Calculated properties

Task: estimate the r2SCAN+rVV10 result for the reaction Ga(C2H5)3(g) → Ga(C2H5)2* + C2H5* (dissociative adsorption) at the two atoms of one dimer (bare As and bare As) on clean GaAs(001)-c(4×4)β (the dimer is the middle one of its block, 1.28 nm² cell).
Answer: Ga-As bond length of the newly formed bond in the product 2.50 Å and C-As bond length of the newly formed bond in the product 1.97 Å